a-Al2O3 on a-InGa3Zn2O8, O vacancy with added S (charge +2; 1.4 Å into the amorphous InGa3Zn2O8 from the interface; nearest its centre are S at 0.0 Å, O at 1.7 Å and Al at 2.3 Å) in a stack
functional: PBEsol on HSE06 geometries
remark: atoms' shifts narrowly missed their lab check; one small model of the interface; includes a wider rearrangement of the stack; an unsure alignment; atoms move off their sites
initial-state contribution to the defect-induced Al 2p binding-energy shift of an atom 3.0 Å from the defect's center: 0.42 eV
initial-state contribution to the defect-induced O 1s binding-energy shift of an atom 3.0 Å from the defect's center: 0.09 eV
initial-state contribution to the defect-induced O 1s binding-energy shift of an atom 3.1 Å from the defect's center: -0.04 eV
initial-state contribution to the defect-induced O 1s binding-energy shift of an atom 3.2 Å from the defect's center: 0.25 eV
initial-state contribution to the defect-induced Al 2p binding-energy shift of an atom 3.2 Å from the defect's center: 1.13 eV
initial-state contribution to the defect-induced O 1s binding-energy shift of an atom 3.3 Å from the defect's center: 0.34 eV

amorphous indium gallium oxide (In:Ga = 3:1 in atomic ratio) with interstitial oxygen, at a site where it rests at charge 0 as a peroxide ion, with O bonded to In at 2.11 Å, In at 2.13 Å, and O bonded to In at 2.12 Å, Ga at 2.14 Å
functional: DD-PBE0
remark: a learned potential made the glass; not checked against measurements, and a related check on crystals missed; a single hole may be bound too weakly; one site in one model; includes a lasting rearrangement of the glass
U_eff: -0.40 eV

CH2CCH on Al/Cu-terminated θ-CuAl2(101)
functional: rev-vdW-DF2
q_ads (Bader): -2.02 e
work function change upon adsorption at one adsorbate per 1.41 nm²: -0.10 eV
highest-frequency harmonic mode of the adsorbate: 2980 cm-1

cubic Mo (space group Im-3m, #229), cleavage along a (100) plane doped with V at Mo sites, 2.52 V per nm² or 1 per 4 primitive cells of the plane, neutral cell, cut between atomic planes 1.58 Å apart
functional: RPBE on rescaled r²SCAN geometries
remark: not checked against measurements; may be of another magnetic state
relaxed work of separation W_sep (both surfaces combined): 6.04 J m⁻²

diffusion of the interstitial O in bulk CoSi2
functional: rev-vdW-DF2
remark: the same calculation in r2SCAN missed its lab check
migration activation energy: 0.88 eV

amorphous In-Ga-Zn oxide (In:Ga:Zn = 3:2:1), In atom (bonded to 6 O at 2.07 to 2.50 Å), defect-free, quenched sample 6
functional: r²SCAN
remark: such values missed their lab check, which had only other elements; a learned potential made the glass
¹¹⁵In C_Q: -254 MHz
asymmetry parameter η of the electric field gradient tensor: 0.55

fluorinated bixbyite Y2O3(111), with 9.3 F per nm², etch step *YF3 + *O + HF(g) + H2O(g) → *YF3-F + *O-H + H2O(g) (HF splitting its H-F bond over YF3 and O, with H2O as the proton's relay), 1.94 nm² cell
functional: rev-vdW-DF2//r²SCAN+rVV10
remark: not checked against measurements; the surface has many forms, and lower ones may exist
simultaneous adsorption energy of both reactant molecules (below zero when bound): -1.42 eV
ΔE_rxn with reactants and products at infinite separation: -0.14 eV
energy change on forming the adsorbed products from the separated reactants: -0.86 eV

nitrogen-doped polar orthorhombic ZrO2 (space group Pca2_1), N on 3.12% of anion sites, compensating V_O on 1.56% of O sites, (111) film at -2% biaxial strain, Zr32O61N2 cell, uniform polarization reversal with the polar and spacer layers swapping roles
functional: PBEsol
remark: the same calculation in r2SCAN+rVV10 missed its lab check; real films switch at far lower fields
intrinsic coercive field from the maximum slope of the switching path, forward: 9.6 MV/cm
theoretical intrinsic coercivity from the steepest slope of the polarization-reversal path, backward: 4.8 MV/cm